First-principles data

HISS run on O on N's site with added H near the interface of Al2O3 on GaN(0001), 0.9 Å into the GaN from interface 1, the Ga face, (0001), of GaN against Al2O3 (remark: one site in one model; the same calculation in HSE06 missed its lab check) finished: (+2/0) charge transition level above the VBM of GaN = 3.02 eV
TASK run on near-interface Si dangling bond (three N neighbours) with an extra O, Si3N4 on polar-face GaN, 1.0 Å into the amorphous Si3N4 from interface 2, the N face, (000-1), of GaN against Si3N4 (remark: one site in one model; a metastable level in HSE06; a lower structure may be missing; the passivant also bonds to other atoms; its rebonding leaves an atom further out short of a bond; the same calculation in HSE06 missed its lab check) finished: (+1/0) charge transition level above the VBM of GaN = 2.15 eV
TASK run on an N vacancy with added H near the interface of SiO2 on GaN(1-100), 0.5 Å into the GaN from interface 1 (remark: one site in one model; includes a wider rearrangement of the stack; its depth differs with its charge; the same calculation in HSE06 missed its lab check) finished: (+2/+1) charge transition level above the VBM of GaN = 1.92 eV, (+1/0) charge transition level above the VBM of GaN = 1.52 eV
HISS run on V_Ga near the interface of Al2SiO5 with the (0001) face of GaN, 1.5 Å into the GaN from interface 2, the N face, (000-1), of GaN against Al2SiO5, at a site bonded to 4 N (remark: one site in one model; not converged with the cell's size; the same calculation in HSE06 missed its lab check) finished: (-2/-3) charge transition level above the VBM of GaN = 3.46 eV
TASK run on a Ga vacancy near the interface of HfO2 on GaN(0001), 6.1 Å into the GaN from interface 1, the Ga face, (0001), of GaN against HfO2, at a site bonded to 4 N (remark: one site in one model; a metastable level in HSE06; the defect moves or rebonds away from this site; the same calculation in HSE06 missed its lab check) finished: (+3/+2) charge transition level above the VBM of GaN = 0.56 eV
DFT-r2SCAN run on an Al vacancy near the interface of pseudomorphic Al0.25Ga0.75N on GaN(0001), 1.0 Å into the Al0.25Ga0.75N from interface 2, the N face, (000-1), of GaN against Al0.25Ga0.75N, at a site bonded to 4 N (remark: one site in one model; the defect moves or rebonds away from this site; the same calculation in HSE06 missed its lab check) finished: (+3/0) charge transition level above the VBM of GaN = 0.11 eV